DFT results

We ran DD-PBE0 on HSE06 geometries on substitutional Os on the Ga site in β-gallium(III) oxide [C2/m, #12] (charge +2, spin 3/2, on the Ga site with 6 O at a mean 2.00 Å, about Cs symmetry, nucleus: Ga with 6 O at 1.90 to 2.19 Å, 3.14 Å from the atom with the most spin, mean of 2 alike) (remark: the isotropic part lacks core polarization) and found that its gallium-69 contact hyperfine constant is 28.5 MHz and its anisotropic part (A∥ − a$_{iso}$)/2 of the ⁶⁹Ga hyperfine interaction is 1.64 MHz.
We ran HSE06 hybrid DFT on Ca on Ga's site next to Si on Ga's site in wurtzite GaN [P63mc] (charge +1, spin 1/2, about C1 symmetry, nucleus: Ga with 4 N at 1.94 to 1.95 Å, 3.38 Å from the atom with the most spin) (remark: the isotropic part lacks core polarization) and found that its gallium-69 contact hyperfine constant is -11.5 MHz and its anisotropic part (A∥ − a$_{iso}$)/2 of the ⁶⁹Ga hyperfine interaction is 0.54 MHz.